Simulation summary

H-terminated diamond(111), with one H on each top C atom, ordered monolayer of the alkyne C6H10 (C-H* + R-C≡CH → C-CH=CHR*, R = butyl) / rev-vdW-DF2 (remark: not checked against measurements; a small difference, which magnifies errors) / grafting energy per additional molecule between grafting densities of 3.65 and 4.56 nm⁻² (negative = favourable) -1.7 eV / grafting energy per additional molecule between grafting densities of 4.56 and 5.21 nm⁻² (negative = favourable) -1.5 eV
pristine (110) surface of rutile GeO2, ordered monolayer of C6H6O (R-OH → RO* + H*, R = phenyl, H* on a surface anion) / optB88-vdW on rev-vdW-DF2 geometries (remark: not checked against measurements; sensitive to the slab's thickness; a small difference, which magnifies errors) / grafting energy per additional molecule between grafting densities of 2.80 and 3.74 nm⁻² (negative = favourable) -1.0 eV
clean (10-10) facet of AlN, ordered monolayer of the sulfonic acid C10H5F17O3S (R-SO3H → RSO3* + H*, R = 1H,1H,2H,2H-perfluorodecyl, H* on a surface anion) / optB88-vdW on rev-vdW-DF2 geometries (remark: not checked against measurements; a small difference, which magnifies errors) / grafting energy per additional molecule between grafting densities of 2.16 and 2.59 nm⁻² (negative = favourable) -6.2 eV / grafting energy per additional molecule between grafting densities of 2.59 and 3.24 nm⁻² (negative = favourable) -6.6 eV
clean (110) facet of NiAl, ordered monolayer of the carboxylic acid C13H23F3O2 (R-COOH → RCOO* + ½ H2, R = 12,12,12-trifluorododecyl) / r²SCAN+rVV10 on rev-vdW-DF2 geometries (remark: not checked against measurements; a small difference, which magnifies errors) / grafting energy per additional molecule between grafting densities of 2.89 and 3.46 nm⁻² (negative = favourable) -2.5 eV / grafting energy per additional molecule between grafting densities of 3.46 and 4.33 nm⁻² (negative = favourable) -2.7 eV
unmodified iridium (111), ordered monolayer of the alkyne C12H5F17 (R-C≡CH → RCC* + ½ H2, R = 1H,1H,2H,2H-perfluorodecyl) / r²SCAN+rVV10 on rev-vdW-DF2 geometries (remark: not checked against measurements; a thicker slab probably binds a little more strongly; a small difference, which magnifies errors) / grafting energy per additional molecule between grafting densities of 2.24 and 2.62 nm⁻² (negative = favourable) -3.4 eV / grafting energy per additional molecule between grafting densities of 2.62 and 3.14 nm⁻² (negative = favourable) -2.9 eV
unmodified tantalum (110), ordered monolayer of the amine C8H19N (R-NH2 → RNH2*, R = octyl) / r²SCAN+rVV10 on rev-vdW-DF2 geometries (remark: not checked against measurements; a small difference, which magnifies errors) / grafting energy per additional molecule between grafting densities of 3.72 and 4.35 nm⁻² (negative = favourable) -1.1 eV / grafting energy per additional molecule between grafting densities of 4.35 and 5.21 nm⁻² (negative = favourable) -1.2 eV
clean (110) facet of RuO2, ordered monolayer of the alcohol C4H10O (R-OH → RO* + H*, R = butyl, H* on a surface anion) / rev-vdW-DF2 (remark: not checked against measurements; r2SCAN+rVV10's magnetism here may be an artefact; a small difference, which magnifies errors; at one density or more, protons moved, so the layer isn't quite the equation's product; at one density or more, without spin, though the layer may be magnetic) / grafting energy per additional molecule between grafting densities of 3.40 and 5.10 nm⁻² (negative = favourable) -1.4 eV
unmodified HfO2(001) in the monoclinic phase, ordered monolayer of the phosphonic acid C6H2F5O3P (R-PO(OH)2 → RPO3H* + H*, R = pentafluorophenyl, H* on a surface anion) / optB88-vdW on rev-vdW-DF2 geometries (remark: not checked against measurements; the surface may rebuild to a lower form; a small difference, which magnifies errors; at one density or more, protons moved, so the layer isn't quite the equation's product; at one density or more, includes a rearrangement of the surface; at one density or more, the reference surface relaxed to a lower form) / grafting energy per additional molecule between grafting densities of 1.90 and 2.53 nm⁻² (negative = favourable) -3.2 eV
hydroxylated wurtzite ZnO(0001), with 5.6 bridging OH per nm², ordered monolayer of the aminosilane C16H37NSi (O-H* + R-SiMe2(NMe2) → O-SiMe2R* + HNMe2, R = dodecyl) / rev-vdW-DF2 (remark: not checked against measurements; the polar slab has an unscreened field; a small difference, which magnifies errors) / grafting energy per additional molecule between grafting densities of 2.22 and 2.77 nm⁻² (negative = favourable) -1.9 eV
unmodified titanium (0001), ordered monolayer of the phosphonic acid C8H19O3P (R-PO(OH)2 → RPO3H* + ½ H2, R = octyl) / r²SCAN+rVV10 on rev-vdW-DF2 geometries (remark: not checked against measurements; r2SCAN+rVV10's magnetism here may be an artefact; a small difference, which magnifies errors; at one density or more, without spin, though the layer may be magnetic; at one density or more, a packing with broken molecules is lower, so the layer may not last) / grafting energy per additional molecule between grafting densities of 3.85 and 4.49 nm⁻² (negative = favourable) -5.3 eV
(0001)-oriented alpha-quartz SiO2 substrate with 9.7 geminal surface hydroxyls per nm², ordered monolayer of the silanetriol C6H3F5O3Si (O-H* + R-Si(OH)3 → O-Si(OH)2R* + H2O, R = pentafluorophenyl) / rev-vdW-DF2 (remark: not checked against measurements; the silanes aren't cross-linked; a small difference, which magnifies errors; at one density or more, includes a rearrangement of the surface) / grafting energy per additional molecule between grafting densities of 2.44 and 3.25 nm⁻² (negative = favourable) -0.1 eV
pristine (110) surface of rutile TiO2, ordered monolayer of the alcohol C10H5F17O (R-OH → RO* + H*, R = 1H,1H,2H,2H-perfluorodecyl, H* on a surface anion) / optB88-vdW on rev-vdW-DF2 geometries (remark: not checked against measurements; sensitive to the slab's thickness; a small difference, which magnifies errors; at one density or more, protons moved, so the layer isn't quite the equation's product) / grafting energy per additional molecule between grafting densities of 2.61 and 3.49 nm⁻² (negative = favourable) -2.7 eV
unmodified cobalt (0001), ordered monolayer of the carboxylic acid C12H24O3 (R-COOH → RCOO* + ½ H2, R = 11-hydroxyundecyl) / BEEF-vdW on rev-vdW-DF2 geometries (remark: not checked against measurements; a small difference, which magnifies errors) / grafting energy per additional molecule between grafting densities of 3.81 and 4.76 nm⁻² (negative = favourable) -1.6 eV / grafting energy per additional molecule between grafting densities of 4.76 and 5.44 nm⁻² (negative = favourable) -0.1 eV
unmodified nickel (111), ordered monolayer of the phosphonic acid C18H39O3P (R-PO(OH)2 → RPO3H* + ½ H2, R = octadecyl) / optB88-vdW on rev-vdW-DF2 geometries (remark: not checked against measurements; a small difference, which magnifies errors) / grafting energy per additional molecule between grafting densities of 3.21 and 3.85 nm⁻² (negative = favourable) -3.2 eV / grafting energy per additional molecule between grafting densities of 3.85 and 4.81 nm⁻² (negative = favourable) -3.8 eV